Computed values

RbGa7 (R-3m, #166), r2SCAN structure by r2SCAN + spin-orbit coupling + Boltzmann transport with a constant relaxation time (remark: the same calculation in r2SCAN missed its lab check on Hall coefficients for a constant mean free path; a component's sign depends on the scattering that is assumed; so anisotropic that a polycrystal's value can lie far from the mean) -> ordinary RH at 295 K (H ∥ a, low-field limit, negative if electron-like) -37.0 ×10⁻¹⁰ m³/C, normal Hall coefficient at 295 K in a weak magnetic field parallel to c (negative for n-type conduction) 23.5 ×10⁻¹⁰ m³/C, ordinary RH at 295 K (low-field limit, directional average, negative if electron-like) -16.8 ×10⁻¹⁰ m³/C
SrPdIn (Pnma, #62), r2SCAN structure, axes b < a < c by r2SCAN + Boltzmann transport with a constant mean free path (remark: this method missed its lab check; the bands' parts of the mean Hall coefficient nearly cancel, so unequal scattering could change even its sign; so anisotropic that a polycrystal's value can lie far from the mean) -> ordinary RH at 295 K (H ∥ a, low-field limit, negative if electron-like) 3.10 ×10⁻¹⁰ m³/C, ordinary Hall coefficient R0 at 295 K in a weak field parallel to b (negative for electron-like carriers) -4.17 ×10⁻¹⁰ m³/C, normal Hall coefficient at 295 K in a weak magnetic field parallel to c (negative for n-type conduction) 3.04 ×10⁻¹⁰ m³/C, ordinary RH at 295 K (low-field limit, directional average, negative if electron-like) 0.658 ×10⁻¹⁰ m³/C
Au3Zn (R2), r2SCAN structure, axes c < b < a by PBEsol + Boltzmann transport with a constant mean free path (remark: the same calculation in r2SCAN missed its lab check) -> ordinary RH at 295 K (H ∥ a, low-field limit, negative if electron-like) 1.58 ×10⁻¹⁰ m³/C, ordinary Hall coefficient R0 at 295 K in a weak field parallel to b (negative for electron-like carriers) 5.03 ×10⁻¹⁰ m³/C, normal Hall coefficient at 295 K in a weak magnetic field parallel to c (negative for n-type conduction) 7.11 ×10⁻¹⁰ m³/C, ordinary RH at 295 K (low-field limit, directional average, negative if electron-like) 4.57 ×10⁻¹⁰ m³/C
HfGa2 (I41/amd, #141), r2SCAN structure by LAK + Boltzmann transport with a constant relaxation time (remark: the same calculation in r2SCAN missed its lab check on Hall coefficients for a constant mean free path; a component's sign depends on the scattering that is assumed) -> ordinary RH at 295 K (H ∥ a, low-field limit, negative if electron-like) 1.31 ×10⁻¹⁰ m³/C, normal Hall coefficient at 295 K in a weak magnetic field parallel to c (negative for n-type conduction) -1.29 ×10⁻¹⁰ m³/C, ordinary RH at 295 K (low-field limit, directional average, negative if electron-like) 0.441 ×10⁻¹⁰ m³/C
LuCu4Al8 (I4/mmm, #139), r2SCAN structure by r2SCAN + Boltzmann transport with a constant mean free path (remark: this method missed its lab check; a component's sign depends on the scattering that is assumed; the bands' parts of the mean Hall coefficient nearly cancel, so unequal scattering could change even its sign) -> ordinary RH at 295 K (H ∥ a, low-field limit, negative if electron-like) 1.79 ×10⁻¹⁰ m³/C, normal Hall coefficient at 295 K in a weak magnetic field parallel to c (negative for n-type conduction) -0.828 ×10⁻¹⁰ m³/C, ordinary RH at 295 K (low-field limit, directional average, negative if electron-like) 0.918 ×10⁻¹⁰ m³/C
BaIrIn4 (Pmma, #51), r2SCAN structure, axes b < c < a by r2SCAN + spin-orbit coupling + Boltzmann transport with a constant relaxation time (remark: the same calculation in r2SCAN missed its lab check on Hall coefficients for a constant mean free path) -> ordinary RH at 295 K (H ∥ a, low-field limit, negative if electron-like) 9.97 ×10⁻¹⁰ m³/C, ordinary Hall coefficient R0 at 295 K in a weak field parallel to b (negative for electron-like carriers) 19.2 ×10⁻¹⁰ m³/C, normal Hall coefficient at 295 K in a weak magnetic field parallel to c (negative for n-type conduction) 5.76 ×10⁻¹⁰ m³/C, ordinary RH at 295 K (low-field limit, directional average, negative if electron-like) 11.6 ×10⁻¹⁰ m³/C
ZrNi2 (Fd-3m), r2SCAN structure by HSE06 + Boltzmann transport with a constant mean free path (remark: the same calculation in r2SCAN missed its lab check; the lattice has imaginary phonons at 295 K in one or more functionals; the mean Hall coefficient's sign depends on the scattering that is assumed) -> ordinary Hall effect (OHE) coefficient at 295 K (weak field, negative for electrons) 0.832 ×10⁻¹⁰ m³/C
Ta6Zn7 (R-3m, #166), r2SCAN structure by r2SCAN + spin-orbit coupling + Boltzmann transport with a constant mean free path (remark: the same calculation in r2SCAN missed its lab check) -> ordinary RH at 295 K (H ∥ a, low-field limit, negative if electron-like) 1.83 ×10⁻¹⁰ m³/C, normal Hall coefficient at 295 K in a weak magnetic field parallel to c (negative for n-type conduction) -35.4 ×10⁻¹⁰ m³/C, ordinary RH at 295 K (low-field limit, directional average, negative if electron-like) -10.6 ×10⁻¹⁰ m³/C
LaRh3Ga2 (P6/mmm, #191), r2SCAN structure by r2SCAN + spin-orbit coupling + Boltzmann transport with a constant mean free path (remark: the same calculation in r2SCAN missed its lab check; may not be converged; so anisotropic that a polycrystal's value can lie far from the mean) -> ordinary RH at 295 K (H ∥ a, low-field limit, negative if electron-like) -0.708 ×10⁻¹⁰ m³/C, normal Hall coefficient at 295 K in a weak magnetic field parallel to c (negative for n-type conduction) 10.3 ×10⁻¹⁰ m³/C, ordinary RH at 295 K (low-field limit, directional average, negative if electron-like) 2.98 ×10⁻¹⁰ m³/C
La2Zn17 (R-3m, #166), r2SCAN structure by LAK + Boltzmann transport with a constant relaxation time (remark: the same calculation in r2SCAN missed its lab check on Hall coefficients for a constant mean free path) -> ordinary RH at 295 K (H ∥ a, low-field limit, negative if electron-like) 0.278 ×10⁻¹⁰ m³/C, normal Hall coefficient at 295 K in a weak magnetic field parallel to c (negative for n-type conduction) 4.16 ×10⁻¹⁰ m³/C, ordinary RH at 295 K (low-field limit, directional average, negative if electron-like) 1.57 ×10⁻¹⁰ m³/C
Ca6Ag16N (Im-3m, #229), r2SCAN structure by PBEsol + Boltzmann transport with a constant mean free path (remark: the same calculation in r2SCAN missed its lab check; the mean Hall coefficient's sign depends on the scattering that is assumed) -> ordinary Hall effect (OHE) coefficient at 295 K (weak field, negative for electrons) 10.3 ×10⁻¹⁰ m³/C
YPdIn (P-62m, #189), r2SCAN structure by HSE06 + Boltzmann transport with a constant mean free path (remark: the same calculation in r2SCAN missed its lab check; may not be converged; so anisotropic that a polycrystal's value can lie far from the mean) -> ordinary RH at 295 K (H ∥ a, low-field limit, negative if electron-like) 0.069 ×10⁻¹⁰ m³/C, normal Hall coefficient at 295 K in a weak magnetic field parallel to c (negative for n-type conduction) 8.32 ×10⁻¹⁰ m³/C, ordinary RH at 295 K (low-field limit, directional average, negative if electron-like) 2.82 ×10⁻¹⁰ m³/C